According to r2SCAN+rVV10, Rh(001)/layered boron nitride-structured BN(0001) has an interfacial separation of 2.59 Å.

At the r2SCAN+rVV10 level, AgMg(110) on Pt2Si(112) (ThH2 structure) shows an interfacial separation of 2.09 Å.

At the r2SCAN+rVV10 level, RuAl(110)/LiF(110) shows an interfacial separation of 2.41 Å.

At the r2SCAN+rVV10 level, Pt(001) on LaAlO3(10−14) (rhombohedral perovskite structure) shows an interfacial separation of 1.61 Å.

At the r2SCAN+rVV10 level, Mo(110)/LaAlO3(10−14) shows an interfacial separation of 1.66 Å.

At the r2SCAN+rVV10 level, TiAl(101)/ZrSiO4(100) shows an interfacial separation of 1.67 Å.

At the r2SCAN+rVV10 level, Ti(0001)/LaAlO3(11−20) (remark: the interface didn't stay intact) shows an interfacial separation of 1.04 Å.

At the r2SCAN+rVV10 level, Bi(0001)/LiTaO3(11−20) shows an interfacial separation of 2.31 Å.

According to r2SCAN+rVV10, Ag(111) on Ca-ended CaTiO3(010) (orthorhombic perovskite structure) has an interfacial separation of 2.56 Å.

At the r2SCAN+rVV10 level, Co(0001)/PbWO4(001) shows an interfacial separation of 1.59 Å.

At the r2SCAN+rVV10 level, Pt(001)/Ti-terminated PbTiO3(100) shows an interfacial separation of 2.16 Å.

At the r2SCAN+rVV10 level, Re(0001) on BeAl2O4(100) (olivine structure) shows an interfacial separation of 2.08 Å.

According to r2SCAN+rVV10, Ir(001)/LaOBr(001) has an interfacial separation of 2.45 Å.

At the r2SCAN+rVV10 level, Ag(001)/NaF(110) shows an interfacial separation of 2.59 Å.

According to r2SCAN+rVV10, Mo(110)/baddeleyite-structured HfO2(001) has an interfacial separation of 1.51 Å.